* InMe3 adsorbed on diamond(100)-(2×1), with one H on each dimer atom, coverage 0.99 per nm², intact: r2SCAN+rVV10 shortest nonbonded In···H distance between adsorbate In and surface H 2.90 Å